DFT results

reaction Ru(dmpd)2(g) + 39/2 O2(g) → Ru(s) + 14 CO2(g) + 11 H2O(g), dmpd: 2,4-dimethylpentadienyl / CCSD(T) with measured sublimation enthalpies / ΔH_rxn(298 K) -86.76 eV
molybdenum film growth reaction Mo(CH2CHCHCH2)3(g) + 3 CH3CH2OH(g) → Mo(s) + 3 CH3CHO(g) + 6 C2H4(g) / CCSD(T) with measured sublimation enthalpies / ΔH_rxn(298 K) 1.72 eV